Computed values

Q: What does HSE06@PBE give for Ge1 O4 Si1 (No. 5) (+1.5% biaxial strain parallel to (001))?
A: The calculated direct band gap is 5.749 eV.

Q: What does GW (G₀W₀@PBE) give for Al3 As1 P1 Sb1 (No. 8)?
A: The calculated direct band gap is 1.617 eV.